DFT results

Cd5InHg2Zn4S12 (Cm), small pair separation; vdW-DF-cx; calculated gap between filled and empty levels: 0.000 eV
Sc4SbTe3 (I4/mmm), neutral Te-site vacancy (site 1 of 2), cell size N_atoms = 32; HSE06; density of states within about 0.4 eV of the Fermi level: 0.518 states/eV per atom
stannite copper cadmium tin sulfide (I-42m); r2SCAN; lattice constant a: 5.583 Å; lattice constant c: 10.88 Å; vs experimental value: a = 5.587, c = 10.833 Å (stannite, 300 K)
Ru3NiAl4 (Pmmm); r2SCAN+rVV10; density of states within about 0.4 eV of the Fermi level: 0.517 states/eV per atom